DFT results

According to GGA-PBEsol, Fe4Pt6CoNi (space group #123) (1 + 1 superlattice) has a density of states within about 0.4 eV of the Fermi level of 1.021 states/eV per atom, a spin polarisation near the Fermi level of -32.29 % and a largest spin moment on one atom of 2.880 μB.
At the GGA-PBEsol level, B2AsP (space group #26) shows a volume of 12.5 Å³ per atom.
According to LDA+SOC, a 2D sheet of SnAt2 (two layers, turned 180°, At over Sn) has an electron affinity of 4.24 eV.
At the r²SCAN level, MnPtNi2 (space group I-4m2) (remark: not the ground state) shows a formation energy of -0.29 eV per atom.
According to GGA-PBEsol, Fe4Al3Si (space group #123) has a density of states within about 0.4 eV of the Fermi level of 1.024 states/eV per atom, a spin polarisation near the Fermi level of -39.21 %, a largest spin moment on one atom of 0.662 μB, a magnetocrystalline anisotropy (positive for an easy axis) of -0.011 meV/atom, a magnetocrystalline anisotropy per volume (positive for an easy axis) of -0.158 MJ/m³ and an orbital moment of the most magnetic element of 0.025 μB.
At the GGA-PBEsol level, ordered Rb0.5K0.5O (space group #12) (2 + 2 superlattice) shows a volume of 20.1 Å³ per atom.
At the r²SCAN level, MnAlB (space group C2/m) shows a formation energy of -0.20 eV per atom.
According to mBEEF, CrRu2Ga2 (space group #139) has a magnetic moment of 0.43 μB per atom.
According to HSE, Ag2ZnGeTe4 (space group I-4) has a calculated band gap of 0.87 eV.
At the HISS level, ordered Ni2Al0.5Ga0.5SiGe2 (space group #1) (1 + 1 superlattice) shows a density of states within about 0.4 eV of the Fermi level of 0.174 states/eV per atom.
At the HSE level, CsTmO2 (space group R-3m) shows a calculated band gap of 0.00 eV.
At the PET-OMat-S (machine-learned potential) level, Li2ReS3 (space group #167) shows a formation energy of -0.71 eV per atom.
At the r²SCAN level, Ta2Ti2WRu3 (space group #123) (4 + 4 superlattice) shows a density of 12.70 g/cm³, a mean distance to the nearest neighbour of 2.694 Å, a lattice constant a of 3.135 Å, a lattice constant c of 25.13 Å, a mean distance from Ti to its 8 nearest neighbours of 2.702 Å and a mean distance from Ta to its 8 nearest neighbours of 2.733 Å.
According to GGA-PBEsol, Ta3Ti3Ge2 (space group #148) (2 + 2 superlattice) has a calculated band gap of 0.00 eV.
In experiments on MgCu2SnS4 (I-42m), the band gap is 1.6 eV. According to rSCAN, MgCu2SnS4 (space group #111) has a calculated band gap of 0.36 eV.
According to r²SCAN, ordered Nb2Co2In0.5Ga0.5 (space group #83) (1 + 1 superlattice) has a density of states within about 0.4 eV of the Fermi level of 0.617 states/eV per atom.